## Pt4S3Se5 (P3m1, no. 156), +3% shear strain between [0001] and [1-100]
rev-vdW-DF2 results
theoretical energy gap: 0.0 eV